Computed values

Task: estimate the PET-OMat-S (machine-learned potential) result for Cr8 N1 [P42/mnm] (constrained to the V8N lattice).
Answer: bulk modulus 176 GPa

Q: What does LDA give for VTe2 (vanadium ditelluride) [P-3m1] (remark: doubtful: the cell is unstable against strain in DFT)?
A: The bulk modulus is 39 GPa.

Q: What does HISS give for Se2 Sn1 Ta1 [P63/mmc]?
A: The bulk modulus is 71 GPa.

Task: estimate the PBEsol result for Cr3 Mo5 [Im-3m].
Answer: bulk modulus 276 GPa

Q: What does PET-OMat-S (machine-learned potential) give for Ag2 Al1 Te4 Zn1 [Ama2]?
A: The bulk modulus is 40 GPa.

Task: estimate the MACE-MPA-0 (machine-learned potential) result for Co2NiGe [P4/mmm] (remark: doubtful: it relaxed to a cell whose proportions differ from the given one's by over 8%).
Answer: bulk modulus 195 GPa

Task: estimate the r2SCAN result for Cd1 Cs1 K1 Pb1 [Ama2].
Answer: bulk modulus 13 GPa

Q: What does PBEsol give for MgZn2F6 [P-31m]?
A: The bulk modulus is 101 GPa.

Q: What does PET-OMat-S (machine-learned potential) give for β1-K2ThF6?
A: The bulk modulus is 43 GPa.

Task: estimate the PET-OMAD-S (machine-learned potential) result for Hf3 Ir5 [Pbam].
Answer: bulk modulus 241 GPa

Task: estimate the SevenNet-0 (machine-learned potential) result for Al1 Ru7 [Fm-3m].
Answer: bulk modulus 268 GPa

Q: What does PET-MAD-S 1.6+D3(BJ) (machine-learned potential) give for S2 Se4 Sn3 [P3m1]?
A: The bulk modulus is 37 GPa.

Q: What does PET-MAD-S 1.6 (machine-learned potential) give for Se1 Sn1 Te4 Zn4 [I4/mmm]?
A: The bulk modulus is 55 GPa.

Q: What does PET-MAD-S 1.6 (machine-learned potential) give for Hf1 Sb1 V1 [I4/mmm]?
A: The bulk modulus is 115 GPa.

Q: What does r2SCAN give for Al5 Cu4 Ru1 [C2/m]?
A: The bulk modulus is 135 GPa.

Task: estimate the MACE-MPA-0 (machine-learned potential) result for Ca2 Cu9 Sr1 [R-3m].
Answer: bulk modulus 66 GPa

Task: estimate the PBEsol result for Ga3AsBi2 [P4/mmm].
Answer: bulk modulus 59 GPa

Q: What does MACE-MPA-0 (machine-learned potential) give for Cd3 Pb3 Se2 Te4 [Cm]?
A: The bulk modulus is 17 GPa.

Q: What does SevenNet-l3i5 (machine-learned potential) give for Ba1 Co2 Ga5 [Immm]?
A: The bulk modulus is 56 GPa.

Q: What does SevenNet-0 (machine-learned potential) give for Co4 Ir2 Mo1 Nb1 [Amm2]?
A: The bulk modulus is 224 GPa.

Experiment gives unstrained LiNbO3 (trigonal, R3c) a bulk modulus of 117.38 GPa (single crystal, 298 K, Hill average of single-crystal constants, adiabatic, ultrasonic pulse).
Task: estimate the PBEsol result for LiNbO3 (lithium niobate) [R-3c] (constrained to the LiUO3 lattice).
Answer: bulk modulus 54 GPa

Task: estimate the r2SCAN result for rock-salt ScP [Fm-3m].
Answer: bulk modulus 102 GPa

Task: estimate the HSE06 result for Al1 Ca1 Cu2 [R-3m].
Answer: bulk modulus 55 GPa

Task: estimate the PET-OMat-S (machine-learned potential) result for Co1 Pt3 [P4/nmm].
Answer: bulk modulus 221 GPa